Simulation summary

We ran transition-state theory on r2SCAN+rVV10 with PBEsol's prefactor on a single W adatom on the Ru(0001) surface whose outermost layer is one-quarter Zn (remark: not checked against measurements; the slab's magnetism may be an artefact; the added element's arrangement is assumed) and found that its hopping rate per path in the easiest direction at 25 °C is 1.1e-18 s⁻¹, its hopping rate per path in the easiest direction at 100 °C is 1.4e-12 s⁻¹, its hopping rate per path in the easiest direction at 250 °C is 1.3e-05 s⁻¹ and its hopping rate per path in the easiest direction at 400 °C is 0.095 s⁻¹.